Calculated properties

dissociation of TaOF₂ into TaF₂ and O in the gas phase by r2SCAN-D4//ωB97X-D3(BJ) (remark: not checked against measurements; a ground state's spin is unsure) => bond dissociation energy at 0 K 8.13 eV
dissociation of SiF(OH) into Si(OH) and F in the gas phase by B2GP-PLYP-D3(BJ)//ωB97X-D3(BJ) (remark: not checked against measurements) => bond dissociation energy at 0 K 6.47 eV
dissociation of NbOBr into NbO and Br in the gas phase by ωB97M-V//ωB97X-D3(BJ) (remark: not checked against measurements) => bond dissociation energy at 0 K 3.87 eV
gas-phase dissociation GaMe3(NCMe) → GaMe2(NCMe) + CH3, NCMe: acetonitrile by ωB97M-V//ωB97X-D3(BJ) (remark: not checked against measurements) => bond dissociation energy at 0 K 3.33 eV
dissociation of gaseous TaF₅(CO) into TaF₅ and CO by PBE0-D3(BJ)//ωB97X-D3(BJ) (remark: not checked against measurements) => bond dissociation energy at 0 K 0.39 eV
gas-phase dissociation Ru(allyl)Cl(CO)3 → Ru(allyl)(CO)3 + Cl by PBE0-D3(BJ)//ωB97X-D3(BJ) (remark: not checked against measurements) => bond dissociation energy at 0 K 3.42 eV
gas-phase dissociation Al(iBu)Cl2 → Al(iBu)Cl + Cl by B2GP-PLYP-D3(BJ)//ωB97X-D3(BJ) (remark: not checked against measurements) => bond dissociation energy at 0 K 5.03 eV
dissociation of VF₃ into VF₂ and F in the gas phase by r2SCAN-D4//ωB97X-D3(BJ) (remark: not checked against measurements) => bond dissociation energy at 0 K 5.38 eV
fragmentation of IrBr into iridium and bromine atoms in the vapor phase by CCSD(T)//ωB97X-D3(BJ) (remark: not checked against measurements; includes a large, rough spin-orbit shift) => bond dissociation energy at 0 K 2.99 eV
the gas-phase dissociation W(C6H6)(CO)2 → W(C6H6)(CO) + CO by ωB97M-V//ωB97X-D3(BJ) (remark: not checked against measurements; far from the other functionals) => bond dissociation energy at 0 K 2.26 eV
dissociation of gaseous Ge(OH)₄ into Ge(OH)₃ and OH by ωB97M-V//ωB97X-D3(BJ) (remark: not checked against measurements) => bond dissociation energy at 0 K 4.42 eV
the gas-phase dissociation MoO2F2 → MoOF2 + O by CCSD(T)//ωB97X-D3(BJ) (remark: not checked against measurements; some of this molecule's thresholds have a large triples correction) => bond dissociation energy at 0 K 6.43 eV
gas-phase dissociation WOCl4(PMe3) → WOCl4 + PMe3 by ωB97M-V//ωB97X-D3(BJ) (remark: not checked against measurements) => bond dissociation energy at 0 K 1.06 eV
gas-phase dissociation AlMe3(NH3) → AlMe3 + NH3 by r2SCAN-D4//ωB97X-D3(BJ) (remark: not checked against measurements) => bond dissociation energy at 0 K 1.01 eV
gas-phase dissociation CH2FCHF → CHF=CHF + H, parent molecule: 1,2-difluoroethyl radical by ωB97M-V//ωB97X-D3(BJ) (remark: not checked against measurements) => bond dissociation energy at 0 K 1.62 eV
the gas-phase dissociation C2F5COF → CF2CF2CFO + F, parent molecule: pentafluoropropionyl fluoride by B2GP-PLYP-D3(BJ)//ωB97X-D3(BJ) (remark: not checked against measurements) => bond dissociation energy at 0 K 5.19 eV
gas-phase dissociation WF5(NEtMe) → WF5 + NEtMe by ωB97M-V//ωB97X-D3(BJ) (remark: not checked against measurements) => bond dissociation energy at 0 K 2.94 eV
dissociation of As₂H₄ into AsH₂AsH and H in the gas phase, parent molecule: diarsane by r2SCAN-D4//ωB97X-D3(BJ) (remark: not checked against measurements) => bond dissociation energy at 0 K 2.97 eV
the gas-phase dissociation OsS → Os + S by CCSD(T)//ωB97X-D3(BJ) (remark: not checked against measurements; includes a large, rough spin-orbit shift) => bond dissociation energy at 0 K 3.89 eV
gas-phase dissociation WCl5(NHMe2) → WCl4(NHMe2) + Cl by PBE0-D3(BJ)//ωB97X-D3(BJ) (remark: not checked against measurements) => bond dissociation energy at 0 K 2.74 eV
the gas-phase dissociation RuH(CO) → RuH + CO by CCSD(T)//ωB97X-D3(BJ) (remark: not checked against measurements) => bond dissociation energy at 0 K 2.17 eV
the gas-phase dissociation Nb(NtBu)F2 → NbF2 + NtBu by r2SCAN-D4//ωB97X-D3(BJ) (remark: not checked against measurements) => bond dissociation energy at 0 K 5.11 eV
gas-phase dissociation Mg(iPr-amd)2 → Mg(iPr-amd) + iPr-amd, iPr-amd: N,N'-diisopropylacetamidinato by PBE0-D3(BJ)//ωB97X-D3(BJ) (remark: not checked against measurements) => bond dissociation energy at 0 K 4.42 eV
the gas-phase dissociation NbO2Br → NbOBr + O by PBE0-D3(BJ)//ωB97X-D3(BJ) (remark: not checked against measurements) => bond dissociation energy at 0 K 6.50 eV
gas-phase dissociation SnCl4(py) → SnCl4 + pyridine, py: pyridine by PBE0-D3(BJ)//ωB97X-D3(BJ) (remark: not checked against measurements) => bond dissociation energy at 0 K 0.67 eV
dissociation of MoCl(CO)₄ into Mo(CO)₄ and Cl in the gas phase by PBE0-D3(BJ)//ωB97X-D3(BJ) (remark: not checked against measurements) => bond dissociation energy at 0 K 3.06 eV
dissociation of CF₃COOH into CF₂C(O)OH and F in the gas phase, parent molecule: trifluoroacetic acid by r2SCAN-D4//ωB97X-D3(BJ) (remark: not checked against measurements) => bond dissociation energy at 0 K 4.82 eV
gas-phase dissociation SnMeI2 → SnMeI + I by r2SCAN-D4//ωB97X-D3(BJ) (remark: not checked against measurements) => bond dissociation energy at 0 K 1.61 eV
dissociation of CoF₄ into CoF₃ and F in the gas phase by CCSD(T)//ωB97X-D3(BJ) (remark: not checked against measurements; some of this molecule's thresholds have a large triples correction) => bond dissociation energy at 0 K 1.72 eV
the gas-phase dissociation PO2H → P(O)H + O by PBE0-D3(BJ)//ωB97X-D3(BJ) (remark: not checked against measurements) => bond dissociation energy at 0 K 5.77 eV
the gas-phase dissociation GeF4(OH2) → GeF3(OH2) + F by ωB97M-V//ωB97X-D3(BJ) (remark: not checked against measurements) => bond dissociation energy at 0 K 5.14 eV
fragmentation of CrF into chromium and fluorine atoms in the vapor phase by PBE0-D3(BJ)//ωB97X-D3(BJ) (remark: not checked against measurements) => bond dissociation energy at 0 K 4.76 eV